First-principles data

At the r2SCAN+rVV10 level, Zr<sub>23.5</sub>Hf<sub>15</sub>O<sub>30.8</sub>N<sub>30.8</sub> glass (remark: a learned potential made the glass) shows a harmonic c<sub>V</sub> at 100 K of 0.135 kJ/(kg K), a harmonic c<sub>V</sub> at 150 K of 0.204 kJ/(kg K), a harmonic c<sub>V</sub> at 200 K of 0.259 kJ/(kg K), a harmonic c<sub>V</sub> at 250 K of 0.299 kJ/(kg K), a harmonic c<sub>V</sub> at 300 K of 0.329 kJ/(kg K) and a harmonic c<sub>V</sub> at 400 K of 0.367 kJ/(kg K).
At the DFT-r2SCAN level, amorphous Cu34Zr23P22Fe21 (remark: a learned potential made the glass) shows a harmonic c<sub>V</sub> at 100 K of 0.235 kJ/(kg K), a harmonic c<sub>V</sub> at 150 K of 0.305 kJ/(kg K), a harmonic c<sub>V</sub> at 200 K of 0.342 kJ/(kg K), a harmonic c<sub>V</sub> at 250 K of 0.363 kJ/(kg K), a harmonic c<sub>V</sub> at 300 K of 0.376 kJ/(kg K) and a harmonic c<sub>V</sub> at 400 K of 0.389 kJ/(kg K).
According to r2SCAN+rVV10, amorphous Al65Si35 oxynitride with 48% N (remark: a learned potential made the glass) has a harmonic c<sub>V</sub> at 100 K of 0.200 kJ/(kg K), a harmonic c<sub>V</sub> at 150 K of 0.365 kJ/(kg K), a harmonic c<sub>V</sub> at 200 K of 0.516 kJ/(kg K), a harmonic c<sub>V</sub> at 250 K of 0.643 kJ/(kg K), a harmonic c<sub>V</sub> at 300 K of 0.747 kJ/(kg K) and a harmonic c<sub>V</sub> at 400 K of 0.897 kJ/(kg K).
According to r2SCAN+rVV10, germanium-tellurium-selenium glass (47 at.% Ge, 25 at.% Te and 28 at.% Se) (remark: a learned potential made the glass) has a harmonic c<sub>V</sub> at 100 K of 0.211 kJ/(kg K), a harmonic c<sub>V</sub> at 150 K of 0.244 kJ/(kg K), a harmonic c<sub>V</sub> at 200 K of 0.260 kJ/(kg K), a harmonic c<sub>V</sub> at 250 K of 0.267 kJ/(kg K), a harmonic c<sub>V</sub> at 300 K of 0.272 kJ/(kg K) and a harmonic c<sub>V</sub> at 400 K of 0.277 kJ/(kg K).